According to GGA-PBE, Cu2InGaSe4 [I-4] has a unit cell dimension a of 5.775 Å, a lattice constant c of 11.56 Å, a mass per unit volume of 5.403 g/cm3, a mean nearest-neighbour distance of 2.471 Å, a minimum first-shell distance around In of 2.641 Å and a longest In bond length in the first coordination shell of 2.641 Å.
At the GGA-PBE level, TiCrCSi [R3m] (at 6 GPa) shows a unit cell dimension a of 2.924 Å, a lattice constant c of 18.72 Å, a mass per unit volume of 5.030 g/cm3, a mean nearest-neighbour distance of 2.134 Å and a mean Cr-site bond distance (CN = 3) of 1.959 Å.
At the GGA-PBE level, TiZnGa2 [P4/mmm] (+0.5% uniaxial strain along [001]) shows a unit cell dimension a of 3.967 Å, a lattice constant c of 3.906 Å, a mass per unit volume of 6.826 g/cm3, a mean nearest-neighbour distance of 2.784 Å, a minimum first-shell distance around Ti of 2.784 Å and a longest Ti bond length in the first coordination shell of 2.805 Å.
At the GGA-PBEsol level, Sr2NbSnO6 [P4/mmm] shows a unit cell dimension a of 4.050 Å, a lattice constant c of 8.147 Å, a mass per unit volume of 6.000 g/cm3 and a mean nearest-neighbour distance of 2.186 Å.